Task: estimate the r2SCAN result for the GaPt₅Mn₂ (111) surface (Cmmm).
Answer: vacuum work function 4.8 eV

Q: What does r2SCAN give for the Ni₅ThP₂ (121) surface (Immm) (no spin)?
A: The vacuum work function is 4.1 eV.

Q: What does r2SCAN give for the TaTiSi (013) surface (Fddd)?
A: The vacuum work function is 4.3 eV.

Q: What does r2SCAN give for the InPt₇Si₂ (118) surface (I4/mmm)?
A: The vacuum work function is 5.1 eV.

Task: estimate the r2SCAN result for the (310) surface of A15 Mo3Sn (Pm-3n).
Answer: vacuum work function 4.3 eV

Task: estimate the r2SCAN result for the Sn₃Fe₂Mn (001) surface (Cmmm).
Answer: vacuum work function 4.7 eV

Q: What does r2SCAN give for the Fe₄MnTi (112̄0) surface (P3̄m1)?
A: The vacuum work function is 4.6 eV.

Task: estimate the r2SCAN result for the AlY₂LiO (211) surface (P4/mmm).
Answer: vacuum work function 3.0 eV